| Formula | Space group | Case | Method | Result |
|---|---|---|---|---|
| rhombohedral ordered ZnS0.5Te0.5 | R3m, #160 | +0.8% biaxial strain in the (0001) plane | Stillinger-Weber (force field) | minimum optical phonon frequency ω_min at the Γ point (imaginary modes negative) 84.82 cm^-1 |
| hexagonal Pd3Ni3GeSi2 | P-6, #174 | at 4 GPa | SevenNet-l3i5 (machine-learned potential) | V/N 13 A^3/atom |